The 193Ir Mössbauer spectrum of TaFeIrAl (space group F-43m) was studied in r²SCAN, where its quadrupole splitting (Ir) equals -0.19 mm/s, its field gradient Vzz (Ir) equals -1.25 ×10²¹ V/m² and its field gradient's asymmetry (Ir) equals 0.00. Within r²SCAN, cubic Ca6 N1 Si2 (space group Fm-3m) is found to have a nearest neighbours (Ca–N) of 2.32 Å and a nearest neighbours (Ca–Si) of 3.40 Å. Within r²SCAN with HSE06 band edges, gadolinium incorporated on the calcium sublattice in tetragonal B2 C2 Ca1 (space group I4/mcm) (defect formation energy minimized over growth conditions) (remark: further charges may be stable; Its formation energy is below zero at every Fermi level, so either the crystal takes up this defect in bulk, or a competing phase that would limit it isn't listed) is found to have a formation energy with Fermi level at valence band top (charge +1) of -1.10 eV and a formation energy with Fermi level at valence band top (charge 0) of -0.13 eV. RuIrSb6 (space group C2/m) was studied in r²SCAN+rVV10, where its quadrupole coupling size (Ir) equals 130 MHz and its highest NQR line (Ir) equals 65.3 MHz. Within r²SCAN + spin-orbit coupling, orthorhombic Ge1 Hf1 Mn1 (space group Pnma) is found to have an orbital moments (spins along c, Hf) of -0.017 μB, an orbital moments (spins along c, Mn) of 0.013 μB, an orbital moments (spins along a, Hf) of -0.012 μB and an orbital moments (spins along a, Mn) of 0.019 μB. Within r²SCAN+rVV10, wurtzite HgS is found to have a field gradient Vzz (Hg) of 0.89 ×10²¹ V/m², a field gradient's asymmetry (Hg) of 0.00, a quadrupole coupling size (Hg) of 8.32 MHz and a highest NQR line (Hg) of 4.16 MHz. monoclinic Br8 P2 Pt1 (space group C2/m) was studied in r²SCAN+rVV10 shifted to the HSE06 gap, where its onset of direct absorption at 10 per μm equals 3.71 eV. hexagonal Hg3 Y1 (space group P6_3/mmc) was studied in r²SCAN, where its field gradient Vzz (Hg) equals 13.3 ×10²¹ V/m², its field gradient's asymmetry (Hg) equals 0.99, its quadrupole coupling size (Hg) equals 125 MHz and its highest NQR line (Hg) equals 71.9 MHz. CoSb3 skutterudite (300 K) was studied in r²SCAN, where its frequency below which heat is carried (50%) equals 45 cm-1 and its frequency below which heat is carried (90%) equals 97 cm-1. I-42d AgAlTe2(101) on I4/mmm Bi2O2Te(101) was studied in r²SCAN+rVV10 with HSE06 band edges, where its conduction offset (film less substrate) equals 2.04 eV. A vacant hydrogen site in β-SrNH was studied in r²SCAN with HSE06 band edges, where its emission width at 300 K (electron capture at charge 0) equals 0.53 eV. A vacant oxygen site in monoclinic Ba2 Mg1 O7 Si2 (space group C2/c) (Wyckoff site 8f, x = 0.2, y = 0.16, z = 0.77, optimal growth conditions for forming this defect) was studied in r²SCAN with HSE06 band edges (remark: further charges may be stable), where its formation energy with Fermi level in mid gap equals 0.90 eV. monoclinic Au2 Rb2 Se4 Th1 (space group C2/m) was studied in r²SCAN+rVV10, where its field gradient Vzz (Au) equals 19.4 ×10²¹ V/m² and its field gradient's asymmetry (Au) equals 0.09. Within r²SCAN + spin-orbit coupling, tetragonal Co2 Hf1 Ir1 (space group P4/mmm) is found to have an orbital moments (spins along c, Co) of 0.054 μB. Within r²SCAN + spin-orbit coupling, MnCu4Zn (space group C2/m) is found to have an orbital moments (spins along b, Mn) of 0.011 μB and an orbital moments (spins along [1 0 −0.03], Mn) of 0.010 μB. hexagonal Ce5 Sb3 (space group P6_3/mcm) was studied in r²SCAN+rVV10, where its mean Bader charge (Ce) equals 1.07 e and its mean Bader charge (Sb) equals -1.71 e. Within HSE06 + spin-orbit coupling, orthorhombic Ba1 Se1 Te1 (space group Imm2) is found to have a undoped Seebeck coefficient with scattering by density of states (300 K) of -10 μV/K. Sn2GeSi (space group I-42d) was studied in r²SCAN, where its electron polaron mass equals 0.022 m_e and its hole polaron mass equals 0.23 m_e. Mn on Sc's site in zircon-type ScPO4 (space group I41/amd) (in the growth that favours it most) was studied in r²SCAN with HSE06 band edges, where its formation energy with Fermi level in mid gap equals 0.11 eV. Within r²SCAN+rVV10 with HSE06 band edges, P3_121 germanium dioxide (10-10) contacted by Pnnm copper diselenide (010) (remark: this method failed a lab check: a barrier's change between two metals on one substrate) is found to have an electron barrier of 1.66 eV and a hole barrier of 3.77 eV. Interstitial oxygen in rhombohedral Mg3 O6 Te1 (space group R-3) (defect formation energy minimized over growth conditions) was studied in r²SCAN with HSE06 band edges, where its formation energy with Fermi level at valence band top (charge +2) equals 1.36 eV and its formation energy with Fermi level at valence band top (charge +1) equals 1.96 eV. Within r²SCAN, NaP (space group P212121) is found to have a rms displacement at 298 K (Na, a) of 0.146 Å, a rms displacement at 298 K (Na, b) of 0.195 Å, a rms displacement at 298 K (Na, c) of 0.157 Å, a rms displacement at 298 K (P, a) of 0.117 Å, a rms displacement at 298 K (P, b) of 0.132 Å and a rms displacement at 298 K (P, c) of 0.117 Å. trigonal Au2 Ga1 Y1 Zn2 (space group P-3m1) was studied in r²SCAN, where its field gradient Vzz (Au) equals 18.7 ×10²¹ V/m², its field gradient's asymmetry (Au) equals 0.00, its quadrupole coupling size (Au) equals 248 MHz and its highest NQR line (Au) equals 124 MHz. Within r²SCAN+rVV10 shifted to the HSE06 gap, triclinic Cl8 H2 Hf1 Rb1 (space group P-1) is found to have a direct absorption at 589 nm of 9.9 per μm. Within HSE06, interstitial oxygen complexed with niobium incorporated on the hafnium sublattice in m-HfO2 (remark: Nb_Hf–O_i(+1) is lower with its parts further apart) is found to have a transition level above valence band (+2/+1) of 0.87 eV, a transition level below conduction band (+2/+1) of 4.85 eV, a transition level above valence band (+1/-1) of 2.09 eV and a transition level below conduction band (+1/-1) of 3.63 eV. Within r²SCAN with HSE06 band edges, O on N's site in Sr7GeN6 (space group Pbcn) (site 8d at 0.17 0.09 1.0, in equilibrium with the phases into which the crystal would decompose) (remark: further charges may be stable) is found to have a formation energy with Fermi level in mid gap of 0.00 eV. Germanium incorporated on the arsenic sublattice in boron subarsenide (B6As) was studied in HSE06, where its transition level above valence band (0/-1) equals 0.62 eV and its transition level below conduction band (0/-1) equals 2.79 eV. Within DD-RSH-CAM, nitrogen incorporated on the sulfur sublattice in monoclinic Cu2 Hg1 S1 Se3 Si1 (space group Cm) is found to have a transition level above valence band (0/-1) of 0.77 eV and a transition level below conduction band (0/-1) of 0.68 eV. trigonal S2 Sr3 Te1 (space group P-3m1) was studied in HSE06 + spin-orbit coupling, where its undoped conductivity over relaxation time (900 K) equals 2e-05 ×10¹⁸ per Ω m s. tetragonal Au1 C1 Cr1 Y2 (space group P4/mmm) was studied in r²SCAN, where its field gradient Vzz (Au) equals 16.7 ×10²¹ V/m², its field gradient's asymmetry (Au) equals 0.00, its quadrupole coupling size (Au) equals 221 MHz and its highest NQR line (Au) equals 110 MHz. Copper at an interstitial site in orthorhombic Mo1 O3 (space group Pna2_1) was studied in r²SCAN with HSE06 band edges (remark: further charges may be stable), where its zero phonon line (hole capture at charge +2) equals 1.55 eV. hexagonal Al1 La3 Mn1 S7 (space group P6_3) was studied in r²SCAN, where its magnon bandwidth equals 38 meV and its fastest magnon speed equals 18 km/s.